HSE06-D3(BJ)//r2SCAN+rVV10 run on Si(100)-(2×1), with one F on each dimer atom, etch step (*Si)2(*SiF)SiF + HF(g) → (*Si)2SiF2 + *SiHF (HF breaking the Si-Si dimer bond; doped with As; As in place of a subsurface Si, two bonds from the site), 1.18 nm² cell (remark: not checked against measurements; a state is metallic, and so sensitive to the k-mesh; its electronic state is in doubt) finished: adsorption energy before reaction (negative if bound) = -0.32 eV